Computed values

We ran rVV10 on MoSbBi in I4/mmm (at 4 GPa) and found that its relative volume change is -6.646 %.
We ran r2SCAN on ordered Ga0.25Al0.75N in R3m, no. 160 (at 8 GPa) and found that its relative volume change is -3.512 %.
We ran r²SCAN+D3(BJ) on HfZr2Se3Te3 in P3m1, no. 156 (at 4.5 GPa) and found that its relative volume change is -10.29 %.
When Li2ClBr in P-4m2 (at 1 GPa) is calculated with r2SCAN, the relative volume change is -3.835 %.
We ran r2SCAN on HfSiO4 in I41/amd (at 20 GPa) and found that its relative volume change is -6.775 %.
We ran r²SCAN+D3(BJ) on ZrSn2S4Se2 in P3m1, no. 156 (at 3 GPa) and found that its relative volume change is -7.377 %.
When ScIn2AlN4 in R-3m (at 4 GPa) is calculated with r2SCAN, the relative volume change is -1.812 %.
We ran r2SCAN on B3As2Sb in I-4m2 (at 5 GPa) and found that its relative volume change is -3.597 %.
When Sc2ZnO4 in R3m (at 12 GPa) is calculated with r2SCAN, the relative volume change is -6.249 %.
We ran r2SCAN on MoN2 in P63/mmc (at 15 GPa) and found that its relative volume change is -4.003 %.